Simulation summary

formula; space group; theory; result
cubic BaRaPo2; Fd-3m; r2SCAN meta-GGA; calculated energy gap 1.95 eV
orthorhombic Ga4SeS5; Pmm2; a fit to the RPA's screening (on r2SCAN's bands); screening parameter 1.25 Å⁻¹